Within r²SCAN+rVV10 with HSE06 band edges + a hydrogenic model with r²SCAN's band mass, a beryllium substitutional on indium in zinc-blende indium monoarsenide (under the most favourable growth conditions for the dopant, Δμ_Be = -0.11 eV and Δμ_In = -0.42 eV relative to the elemental phases) (remark: not checked against measurements) is found to have a formation energy with Fermi level at valence band top (charge 0) of 0.80 eV.
Within r²SCAN+rVV10 with HSE06 band edges, interstitial N in rhombohedral Sb2Te3 [R-3m] (in the growth that favours it most, with chemical potentials relative to the elements of -1.03 eV for N) (remark: an unsure finite-size correction; a lower state may be missing; not checked against measurements) is found to have a formation energy with Fermi level at valence band top (charge -1) of 3.34 eV, a formation energy with Fermi level at valence band top (charge -3) of 3.92 eV and a formation energy with Fermi level in mid gap of 3.13 eV.
A beryllium substitutional on boron in Al7BN8 [Cm] (ordered alloy, at the chemical-potential limit that minimizes the defect formation energy, μ_Be = -1.33 eV and μ_B = -1.72 eV referenced to the elements) was studied in r²SCAN with HSE06 band edges (remark: the host itself is unstable; the chemical potentials are unsure; not checked against measurements), where its formation energy with Fermi level at valence band top (charge -1) equals 1.12 eV and its formation energy with Fermi level in mid gap equals -1.43 eV.
Within r²SCAN with HSE06 band edges, silicon at an interstitial site in InAl7N8 [Cm] (ordered alloy, μ(Si) = -2.71 eV vs. the pure element) (remark: a lower state may be missing; not converged with the cell's size; not checked against measurements) is found to have a formation energy with Fermi level at valence band top (charge +1) of 7.87 eV, a formation energy with Fermi level at valence band top (charge 0) of 10.72 eV, a formation energy with Fermi level at valence band top (charge -1) of 14.26 eV and a formation energy with Fermi level at valence band top (charge -2) of 18.57 eV.